DFT results

- Al1 Cu6 Si1 (Pmm2): r²SCAN shear modulus 64 GPa, Young's modulus 169 GPa
- Ag1 Hf1 Ir2 Mg2 (P4/mmm): phonons alone in PBEsol, at 300 K, with spin-orbit coupling phonon-limited resistivity at 300 K, with spin-orbit coupling 9.95 μΩ cm, mean free path of electrons at 300 K, with spin-orbit coupling 19.2 nm
- In2 O4 Pb1 (Pnma): r2SCAN+rVV10 formation energy -1.7 eV per atom
- O3 Ra1 Zr1 (Pm3̄m): r²SCAN magnetic moment 0.0 μB per atom
- Ga1 O6 Sb3 (P2₁/c): r2SCAN+rVV10 density 5.77 g/cm³, cohesive energy 4.44 eV/atom
- O4 Pb1 Sr3 (101) (Fmm2): r²SCAN surface energy 0.6 J/m²
- B2 Be1 O4 (R3̄): B3LYP volume 7 Å³ per atom
- half-Heusler lithium zinc phosphide (110): r²SCAN surface energy 0.7 J/m²
- GaV3O9 (C2/c): r²SCAN density 3.12 g/cm³, energy above competing phases 5 meV/atom, cohesive energy 5.67 eV/atom
- C2 Mo3 (Fddd): r²SCAN density 8.96 g/cm³, energy above competing phases 102 meV/atom, cohesive energy 6.46 eV/atom, states at Fermi level 0.50 per eV per atom
- Hg1 S2 Ta1 (P6₃/mmc), wavelength: 633, thickness: 10: r²SCAN redness a* -2, yellowness b* 7, chroma C* 7, share of sunlight that a flat surface absorbs 64 %, transmittance of daylight through a film 10 nm thick 40 %, width of the hyperbolic range of photon energy 0.72 eV
- Al1 Bi1 Na1 Sb3 (Pnma), temperature: 600, bands: hse06, carriers: electrons, doping: 19: AMSET without the carriers' screening of phonons (r2SCAN's bands fitted to HSE06's, with spin-orbit coupling) mobility of electrons at 600 K by AMSET 68 cm²/(V s), mobility of electrons at 600 K by AMSET along the second-best axis 87 cm²/(V s), share of polar phonons in the pure crystal's scattering of electrons at 600 K 84 %, rate at which polar phonons scatter electrons in the pure crystal at 600 K 52.6 per ps, mobility with 10¹⁹ electrons per cm³ at 600 K by AMSET 59 cm²/(V s), conductivity with 10¹⁹ electrons per cm³ at 600 K by AMSET 107 S/cm
- C1 F6 O1 (Imm2): the Bethe-Salpeter equation for an X-ray absorption spectrum (on r2SCAN's bands) cross-section at the first peak of the O K edge by the Bethe-Salpeter equation 10.67 Mb
- Lu2 Y1 (P6/mmm): r²SCAN formation energy 0.1 eV per atom
- Au3 In1 O6 (C2/m): Boltzmann equation in r2SCAN share of the lattice thermal conductivity that is tunnelling between modes at 300 K by the Boltzmann equation in r2SCAN 17.61 %, ratio of the best direction's lattice thermal conductivity to the worst's at 300 K by the Boltzmann equation in r2SCAN 2.85, lattice thermal conductivity in its worst direction at 300 K by the Boltzmann equation in r2SCAN 1.16 W/(m K), mean width of the phonons, as a share of their frequency, at 300 K by the Boltzmann equation in r2SCAN 4.32 %, mean lattice thermal conductivity at 300 K by the Boltzmann equation in r2SCAN 2.57 W/(m K)
- Ni1 O3 Ra1 (P6₃/mmc): Slack's formula on r2SCAN+U's elastic constants lattice thermal conductivity at 300 K by Slack's formula 1.6 W/(m K)